Computed values

HSE06 on r²SCAN geometries predicts that a Ga atom (bonded to 4 O at 1.84 to 1.89 Å) (the higher in coupling of 2 such) in InGaZnO4 (amorphous, quench rate = 270 K/ps) (defect-free quenched configuration #1) (remark: such values missed their lab check; a learned potential made the glass) has a C_Q (e²qQ/h) of ⁷¹Ga of 14.3 MHz.